Calculated properties

Calculations on CoCuIn2Se5 (space group P1, no. 1) with r2SCAN+rVV10 yield an E_hull (compound itself excluded from the hull) of 72 meV/atom, a crystal binding energy relative to isolated atoms of 3.56 eV atom⁻¹ and an electronic density of states at the Fermi level N(E_F) of 0.23 per eV per atom.
Calculations on IInNi3O8 (space group R-3m, no. 166) with r2SCAN+U yield an E_hull (compound itself excluded from the hull) of 182 meV/atom.
Calculations on AlGe3N5 (space group C2/m, no. 12) with DFT-r2SCAN yield an E_hull (compound itself excluded from the hull) of 50 meV/atom.
With DFT-r2SCAN, we obtain for SiY8 (space group C2/m, no. 12) an E_hull (compound itself excluded from the hull) of 42 meV/atom, a crystal binding energy relative to isolated atoms of 4.37 eV atom⁻¹ and an electronic density of states at the Fermi level N(E_F) of 0.68 per eV per atom.
With DFT-r2SCAN, we obtain for GdO6Sc3 (space group Pc, no. 7) an E_hull (compound itself excluded from the hull) of 50 meV/atom and a crystal binding energy relative to isolated atoms of 7.09 eV atom⁻¹.
With DFT-r2SCAN, we obtain for Au2IrO5Pt2 (space group Pm, no. 6) an E_hull (compound itself excluded from the hull) of 50 meV/atom and an electronic density of states at the Fermi level N(E_F) of 0.28 per eV per atom.
With r2SCAN+rVV10, we obtain for P5Pd3Ru (space group Pc, no. 7) an E_hull (compound itself excluded from the hull) of 70 meV/atom and an electronic density of states at the Fermi level N(E_F) of 0.22 per eV per atom.
With DFT-r2SCAN, we obtain for As4Ba3Hg2Mn4 (space group I4/mmm, no. 139) (remark: with spin-orbit coupling) an E_hull (compound itself excluded from the hull) of 46 meV/atom.
Calculations on Ge6Ni (space group R-3m, no. 166) with DFT-r2SCAN yield an E_hull (compound itself excluded from the hull) of 67 meV/atom.
With DFT-r2SCAN, we obtain for CoGaNi6 (space group P4/mmm, no. 123) an E_hull (compound itself excluded from the hull) of 18 meV/atom, a crystal binding energy relative to isolated atoms of 4.56 eV atom⁻¹ and an electronic density of states at the Fermi level N(E_F) of 0.90 per eV per atom.
Calculations on BCrMnO4 (space group Pnma, no. 62) with r2SCAN+U yield an E_hull (compound itself excluded from the hull) of 85 meV/atom.
With DFT-HSE06, we obtain for Mg3BeO4 (space group P1) an E_hull (compound itself excluded from the hull) of 50 meV/atom.